Calculated properties

When Cs2ZnF5 (space group P4/mmm) (+2% biaxial strain in the (001) plane) is calculated with MACE-MPA-0 (machine-learned potential), the elastic strain energy is 2.192 meV atom⁻¹ and the avg. in-plane stress (+ = tension) is 0.697 GPa.

We ran PBE0 on trigonal AlIn₅P₄Sb₂ (space group P3m1, trigonal) (+0.75% axial strain in the [11̄00] direction) (remark: doubtful) and found that its calculated minimum vertical band gap is 0.439 eV.